formula; symmetry; case; method; result
Cd₃HgSe₂Te₂; #160; under biaxial strain of -2% in the (101̄0) plane; SOGGA; "strain-induced change in total energy 5.267 meV per atom; mean in-plane stress σ_∥ (positive = tensile) -1.284 GPa"
BaBiO₆Rh; #149; -; r2SCAN; largest local spin magnetic moment μ_spin 1.069 μ_B